Simulation summary

| compound | symmetry | method | result |
|---|---|---|---|
| tetragonal Ba5MgIn4 | P4/mmm | r²SCAN | average atomic basin volume of barium from Bader analysis 32.3 Å^3; average atomic basin volume of magnesium from Bader analysis 45.9 Å^3; average atomic basin volume of indium from Bader analysis 46.7 Å^3 |
| monoclinic InSI | P21/c | r²SCAN+rVV10 | average atomic basin volume of indium from Bader analysis 18.4 Å^3; average atomic basin volume of sulfur from Bader analysis 30.5 Å^3; average atomic basin volume of iodine from Bader analysis 47.0 Å^3 |
| orthorhombic ZrTeS4 | Pmn21 | r²SCAN+rVV10 | average atomic basin volume of zirconium from Bader analysis 12.6 Å^3; average atomic basin volume of tellurium from Bader analysis 18.9 Å^3; average atomic basin volume of sulfur from Bader analysis 28.2 Å^3 |
| monoclinic Sr2Pt2Sn | C2/c | r²SCAN | average atomic basin volume of strontium from Bader analysis 19.2 Å^3; average atomic basin volume of platinum from Bader analysis 29.2 Å^3; average atomic basin volume of tin from Bader analysis 28.5 Å^3 |
| tetragonal Pt8Ge | I4/mmm | r²SCAN | average atomic basin volume of platinum from Bader analysis 15.7 Å^3; average atomic basin volume of germanium from Bader analysis 11.5 Å^3 |
| tetragonal Sr5As2OS | P4/mmm | r²SCAN+rVV10 | average atomic basin volume of strontium from Bader analysis 19.8 Å^3; average atomic basin volume of arsenic from Bader analysis 46.8 Å^3; average atomic basin volume of oxygen from Bader analysis 14.9 Å^3; average atomic basin volume of sulfur from Bader analysis 43.2 Å^3 |
| tetragonal Ba2Pd4ZnSb3 | P-4m2 | r²SCAN | average atomic basin volume of barium from Bader analysis 25.7 Å^3; average atomic basin volume of palladium from Bader analysis 22.5 Å^3; average atomic basin volume of zinc from Bader analysis 16.9 Å^3; average atomic basin volume of antimony from Bader analysis 26.0 Å^3 |
| Fr3BiF6 | P21/c | r²SCAN | average atomic basin volume of francium from Bader analysis 42.3 Å^3; average atomic basin volume of bismuth from Bader analysis 17.7 Å^3; average atomic basin volume of fluorine from Bader analysis 19.0 Å^3 |